{"formula": "CdI2-type SiS2", "sg": "P-3m1", "case": "sheet, 3 layers", "xc": "r2SCAN+D3(BJ)", "mean electron mass [electron masses]": 0.27}
{"formula": "ordered BiI2.5Br0.5", "sg": "P1", "xc": "r2SCAN+D3(BJ)", "mean electron mass [electron masses]": 0.63}
{"formula": "hafnium zirconium tin sulfide (Hf2Zr2SnS10)", "sg": "C2/m", "xc": "DFT-LDA", "mean electron mass [electron masses]": 0.56}
{"formula": "Sc2CrH6", "sg": "Fm-3m", "xc": "r2SCAN+rVV10", "mean electron mass [electron masses]": 0.60}
{"formula": "YHI2", "sg": "R3m", "xc": "r2SCAN meta-GGA", "remark": "doubtful", "mean electron mass [electron masses]": 0.84}
{"formula": "Sr4CaTe5", "sg": "I4/mmm", "xc": "DFT (PBEsol)", "remark": "doubtful", "mean electron mass [electron masses]": 0.33}
{"formula": "SrTlO2Br", "sg": "P2_1/m", "xc": "r2SCAN meta-GGA", "mean electron mass [electron masses]": 0.58}
{"formula": "lithium barium bismuth chloride (LiBaBiCl6)", "sg": "P312", "xc": "DFT (PBEsol)", "mean electron mass [electron masses]": 0.80}
{"formula": "KNaCdSnS4", "sg": "I-4", "xc": "sX-LDA", "mean electron mass [electron masses]": 0.28}
{"formula": "Al3PAs2", "sg": "Cmc2_1", "xc": "TASK", "remark": "doubtful", "mean electron mass [electron masses]": 0.31}
{"formula": "lanthanum yttrium oxide (La3YO6)", "sg": "Cm", "xc": "MS-PBEl", "mean electron mass [electron masses]": 1.28}
{"formula": "LuScS2Br2", "sg": "Pmm2", "xc": "rev-vdW-DF2", "remark": "doubtful", "mean electron mass [electron masses]": 1.66}
{"formula": "Ga3TeSeS", "sg": "Cm", "xc": "PBEsol+D3(BJ)", "mean electron mass [electron masses]": 0.16}
{"formula": "YAgSnPbS4", "sg": "P2/m", "xc": "DFT (PBEsol)", "mean electron mass [electron masses]": 0.31}
{"formula": "RaPtBr3Cl3", "sg": "Cm", "xc": "r2SCAN meta-GGA", "remark": "doubtful", "mean electron mass [electron masses]": 0.52}
{"formula": "CaOBr", "sg": "C2/m", "xc": "rVV10", "remark": "doubtful", "mean electron mass [electron masses]": 1.27}
{"formula": "SiC", "sg": "R3m", "xc": "DFT-LDA", "mean electron mass [electron masses]": 0.34, "lab value": "SiC (alpha, wurtzite, P63mc): electron mass 0.6 m_e (300 K)"}
{"formula": "ordered AgBS0.5Se1.5", "sg": "C2", "xc": "PBEsol+D3(BJ)", "mean electron mass [electron masses]": 0.26}
{"formula": "Sn4GeS4Se6", "sg": "Cm", "case": "sheet, 1 layer", "xc": "r2SCAN+D3(BJ)-ATM", "mean electron mass [electron masses]": 0.37}
{"formula": "ordered Ba0.25Sr0.25Ca0.5Te2", "sg": "P422", "xc": "r2SCAN meta-GGA", "mean electron mass [electron masses]": 0.43}
{"formula": "mercury zinc telluride (HgZn2Te3)", "sg": "P3m1", "xc": "DFT (PBEsol)", "mean electron mass [electron masses]": 0.03}
{"formula": "ReSTe", "sg": "P-1", "xc": "DFT-LDA", "mean electron mass [electron masses]": 1.13}
{"formula": "ordered Ga0.6Al0.4As0.8Sb0.2", "sg": "Cm", "xc": "r2SCAN meta-GGA", "mean electron mass [electron masses]": 0.08}
{"formula": "K2MgZrSe3S", "sg": "Pm", "xc": "MVS", "remark": "doubtful", "mean electron mass [electron masses]": 0.65}
{"formula": "Ag2GaBO4", "sg": "I-4", "xc": "r2SCAN meta-GGA", "mean electron mass [electron masses]": 0.31}
{"formula": "BrI", "sg": "Cmcm", "xc": "r2SCAN+D3(BJ)", "mean electron mass [electron masses]": 0.67}
{"formula": "NaLi2Nb3Rh3In3", "sg": "Imm2", "xc": "BLYP", "remark": "doubtful", "mean electron mass [electron masses]": 0.22}
{"formula": "LiCN4H2O", "sg": "P-1", "case": "sheet, 2 layers", "xc": "PBEsol+D3", "mean electron mass [electron masses]": 4.20}
{"formula": "Cu2SiS3", "sg": "Imm2", "xc": "MS0", "mean electron mass [electron masses]": 0.42}
{"formula": "SbPS3", "sg": "Pmn2_1", "xc": "r2SCAN+D3(BJ)", "mean electron mass [electron masses]": 1.06}
{"formula": "Pt3SeS5", "sg": "Cm", "case": "atomically thin sheet, thickness 1 layer", "xc": "rev-vdW-DF2", "remark": "doubtful", "mean electron mass [electron masses]": 0.37}
{"formula": "InGa5TeS5", "sg": "Cm", "xc": "r2SCAN+D3(BJ)", "remark": "doubtful", "mean electron mass [electron masses]": 0.42}